According to r2SCAN meta-GGA, sulfur solute at the Σ11[1-10](113) symmetrical tilt grain boundary in face-centered cubic silver (ground-state interstitial site, Γ = 1/0.70 atoms/nm²) (remark: this method missed its lab check) has an E_seg vs. substitutional solute in bulk Ag (E_seg < 0: segregation favored) of 0.45 eV.